DFT-PBE predicts that the (111) surface of bcc Fe (Im-3m) (4.1 Å film) (remark: doubtful) has a mean density of states in a window of roughly ±0.2 eV centred on E_F of 1.051 states/eV per atom.

DFT (LDA) predicts that F1 P1 Pb2 (R-3m) has a mean density of states in a window of roughly ±0.2 eV centred on E_F of 0.044 states/eV per atom.

DFT (LDA) predicts that the Al4 Ni3(0 0 1) surface (C2/m) (4.5 Å film) has a mean density of states in a window of roughly ±0.2 eV centred on E_F of 0.578 states/eV per atom.

DFT-r2SCAN gives delafossite PtCoO2 (remark: doubtful) a mean density of states in a window of roughly ±0.2 eV centred on E_F of 0.123 states/eV per atom.

DFT-r2SCAN predicts that h-ZrRuP (P-62m) has a mean density of states in a window of roughly ±0.2 eV centred on E_F of 0.581 states/eV per atom.

DFT-PBE predicts that a (100) thin film of Mo1 Pt1 (about 11 Å thick ({0001} on the underlying hexagonal axes), with Ti for the outermost Mo) has a mean density of states in a window of roughly ±0.2 eV centred on E_F of 1.068 states/eV per atom.

RPBE gives a (101) thin film of Cu1 Ni1 (about 8 Å thick ({111} on the underlying cubic axes)) (remark: doubtful) a mean density of states in a window of roughly ±0.2 eV centred on E_F of 1.190 states/eV per atom.

DFT-r2SCAN predicts that Hf1 Ti2 (C2/m) has a mean density of states in a window of roughly ±0.2 eV centred on E_F of 0.937 states/eV per atom.

DFT-PBE gives the Br1 P1 Ti2(11-20) surface (P-6m2) (5.1 Å film) a mean density of states in a window of roughly ±0.2 eV centred on E_F of 0.975 states/eV per atom.

AM05 predicts that a (010) thin film of ordered Sn0.5Ge0.5O2 (about 7 Å thick (on the ordered crystal's own axes), with S for the outermost O) has a mean density of states in a window of roughly ±0.2 eV centred on E_F of 0.181 states/eV per atom.

DFT-r2SCAN predicts that a (010) thin film of Fe1 Sb2 (about 13 Å thick) (remark: doubtful) has a mean density of states in a window of roughly ±0.2 eV centred on E_F of 0.312 states/eV per atom.

DFT-PBE predicts that the (11-20) surface of CoCu (P-6m2) (7.4 Å film) has a mean density of states in a window of roughly ±0.2 eV centred on E_F of 1.032 states/eV per atom, a spin polarization ratio near the Fermi energy of -72.90 % and a largest single-site spin moment (m_max) of 1.792 μB.